Simulation summary

Crystal & Space group & System & Functional & Result \\
\hline
3R-tantalum disulfide & - & ε_[0001] = -3%, uniaxial & LAK & density of states within about 0.2 eV of the Fermi level 0.728 states/eV per atom; mean Fermi velocity 2.745 10⁵ m/s \\
Al4N3P & Pmm2, no. 25 & - & HSEsol & transverse speed of sound in a polycrystal 5.546 km/s; elastic Debye temperature 797.6 K \\